DFT results

Au3Ag (Cmmm) was studied in SCAN+rVV10 (remark: doubtful), where its DOS within ~0.4 eV of EF equals 0.263 states/eV per atom.
the SnHgS2 (11-20) surface (P-3m1) (10.9 Å film) was studied in HSE (remark: doubtful), where its vacuum work function equals 4.36 eV.
Within GGA-PBEsol, a neutral K vacancy defect (Vac_K) in K2Pb2O3 (I213) (28-atom cell) (remark: doubtful) is found to have a total magnetization of the cell of 0.456 μ_B and a maximum local spin moment of 0.039 μ_B.
Within MACE-MPA-0+D3(BJ) (machine-learned potential), a substitutional Bi impurity at the Se site (Bi_Se) in ordered Mg0.25Hg0.25Zn0.5Se (I-42m) (1 in 16) is found to have a substitution energy of 2.32 eV.
ordered Ba0.5Sr0.5Cl2 (R-3m) was studied in HSE, where its enthalpy of formation equals -2.70 eV/atom.
A sheet of VPtS4 (C2/m) (1 layer) was studied in r2SCAN+D3(BJ), where its mean distance to the closest neighbouring atom equals 2.351 Å, its vertical distance between the top and bottom atoms equals 2.955 Å, its a-axis length equals 3.395 Å and its b-axis lattice constant equals 11.84 Å.
Fe3Al (P4/mmm) was studied in PBEsol+DMFT, where its maximum long-time d-shell magnetic moment in the paramagnetic phase equals 2.066 μ_B and its largest unscreened (instantaneous) d-shell local moment equals 2.457 μ_B.
Sc2S3 (R-3c) was studied in HSE, where its mean atomic volume equals 21.1 A^3/atom.
the IrGe (100) surface (Pnma) (11.1 Å film) was studied in GGA-PBEsol (remark: doubtful), where its DOS within ~0.2 eV of EF equals 0.568 states/eV per atom.
Within r2SCAN+SOC, the neutral Sc self-interstitial (Sc_i) in ScPt2Zn (P63/mmc) (32-atom cell, from the pure elements) (remark: doubtful: it includes the strain energy of another functional's geometry) is found to have a formation energy of -1.34 eV.
Within PET-MAD-S 1.6 (machine-learned potential), Pt5Ge (C2/m) (remark: without LO-TO splitting) is found to have a top zone-centre optical mode of 224 cm^-1.
Within GGA-PBEsol, the Fe2Pd5 (001) surface (C2/c) (7.0 Å film) is found to have a calculated electronic band gap of 0.00 eV.
Within SevenNet-l3i5 (machine-learned potential), the Ta5W4Zn (101) surface (P4/mmm) (12.7 Å film) is found to have a surface formation energy of 3.29 J m⁻².
Sb substituting for S (site 1 of 3) in orpiment (As2S3) (P21/c) (1 in 24) was studied in rVV10, where its substitution energy equals 1.39 eV.
Within SevenNet-l3i5 (machine-learned potential), the Cd2HgO3 (10-10) surface (R-3m) (4.9 Å film) is found to have a surface formation energy of 0.83 J m⁻².
Within LDA, the (110) surface of HfZrAg (P4/mmm) (6.8 Å film) is found to have a DOS within ~0.2 eV of EF of 1.506 states/eV per atom.
A substitutional Li impurity at the Mg site (Li_Mg) in MgLaPd4In2 (R-3m) (1 in 4) was studied in HSE, where its DOS within ~0.4 eV of EF equals 0.395 states/eV per atom.
A substitutional Al impurity at the Mg site (Al_Mg) in ordered Mg0.2Zn0.8S0.8Se0.2 (Imm2) (1 in 5) was studied in HSE, where its calculated largest gap near EF equals 2.887 eV and its calculated energy of the lowest unoccupied state relative to the highest occupied state equals 0.000 eV.
Within LDA, the neutral H self-interstitial (H_i) in TaS2H (R3m) (28-atom cell, from the pure elements) (remark: doubtful: it includes the strain energy of another functional's geometry) is found to have a formation energy of 1.56 eV.
Within r2SCAN+D4, the (110) surface of Fr2Te3 (Cmc21) (20.8 Å film) is found to have a conduction band minimum below the vacuum level of 3.12 eV.
Within MACE-MPA-0 (machine-learned potential), a substitutional Mn impurity at the Nb site (Mn_Nb) (6-fold site) in Nb3Si2 (P4/mbm) (1 in 18) is found to have a substitution energy of 1.23 eV.
CaMgP2Te3Se3 (P1) was studied in r2SCAN+D3(BJ), where its calculated electronic band gap equals 1.74 eV.
La2Pt3ZnSn4 (P-4m2) was studied in r²SCAN, where its mean atomic volume equals 22.8 A^3/atom.
Within GGA-PBEsol, the (110) surface of Fe3AlSi2 (P4/mmm) (5.8 Å film) is found to have a calculated electronic band gap of 0.00 eV.